Crystal, System, Theory, Remark, Result
splitting of chemisorbed CH3CH into adsorbed CH2CH and a hydrogen adatom on Al-terminated Al3Ti(110), -, optB88-vdW//rev-vdW-DF2, not checked against measurements, reaction energy at infinite separation of the adsorbed species 0.47 eV
bare Mo(110) slab, "surface Mo atom (bonded to 10 Mo, and to N of the adsorbate; 0.1 Å above the adsorbate-free surface's top heavy atom) beside intact adsorbed aniline, adsorbed at a surface density of 0.89 × 10¹⁴ per cm²", r²SCAN on r²SCAN+rVV10 geometries, -, "ground-state Bader charge of Mo 0.19 e; QTAIM charge of Mo in the presence of the core hole, including the hole's charge -0.25 e"
the aqueous cleavage of the Si-Si bond of SiF-Si under the dimer of a nine-atom cage cut from Si(100) and capped with H (a cluster model of silicon) by OH⁻, "3 further explicit waters, etchant at 1 mol/L, associative path", ωB97M-V/C-PCM//B3LYP-D4, this method missed its lab check, Gibbs free energy barrier at 25 °C (largest rise from the reactants or any preceding minimum) 41.8 kJ mol⁻¹; log10 of the pseudo-first-order Eyring rate constant per bond in s⁻¹ at 25 °C and 1 mol/L etchant 5.5
a 6-atom Ir cluster on bare IrO2(110), "lowest form found, unreacted with the surface", PBEsol, the same calculation in r2SCAN+rVV10 missed its lab check; may include a change of the surface itself; the thin slab distorts, island binding energy per atom with respect to well-separated adatoms (> 0 if bound) 1.97 eV; detachment energy of one atom to an isolated adatom 1.66 eV
reaction C2H6* → 2 CH3* on Al-terminated θ-CuAl2(001), -, RPBE//rev-vdW-DF2, not checked against measurements, reaction energy at infinite separation of the adsorbed species -0.06 eV
monoclinic ZrO2, "oxygen divacancy (V_O–V_O), charge -1, spin 1/2, on the O site with 4 Zr at a mean 2.21 Å and the O site with 4 Zr at a mean 2.21 Å, about Ci symmetry, nucleus: O with 3 Zr at 2.06 to 2.12 Å, 2.06 Å from the atom with the most spin, mean of 2 alike", DD-PBE0 on HSE06 geometries, "the sign means little, as η is near 1", ¹⁷O quadrupole coupling constant -0.55 MHz
alpha-Al, substitutional Mo impurity (Mo_Al), PBEsol, this method missed its lab check, "hydrostatic strain-induced shift in formation energy at ΔV/V = -1.5% -38 meV; hydrostatic strain-induced shift in formation energy at ΔV/V = +1.5% 40 meV; ΔEf at -2% biaxial strain in the (111) plane -59 meV; ΔEf at +2% biaxial strain in the (111) plane 69 meV; strain-induced shift in formation energy, uniaxial stress along [100], ε = -1% -8 meV; strain-induced shift in formation energy, uniaxial stress along [100], ε = +1% 10 meV"
the gas-phase dissociative ionization e⁻ + WCl5(SH) → WCl4(SH) + Cl⁺ + 2 e⁻, -, r²SCAN-D4//ωB97X-D3(BJ), not checked against measurements, minimum energy thermochemically required for the reaction at 0 K 15.10 eV